formula, symmetry, case, measured, theory, result
HfSSe, -, two-dimensional (2D) nanosheet, -, HSE06, calculated energy gap 1.43 eV
InBiSeTe2, "R3m, No. 160", -, -, LDA, ΔHf -0.29 eV atom⁻¹
AlPO4, "P21, No. 4", +3% biaxial (010) strain at constant perpendicular cell length, unstrained AlPO4 (phase not stated): optical gap = 8.1 eV, PBE+D4, calculated energy gap 5.36 eV
Ti5NiBSi2, "Amm2, No. 38", -, -, LDA, density of states within about 0.2 eV of the Fermi energy 0.952 states/eV per atom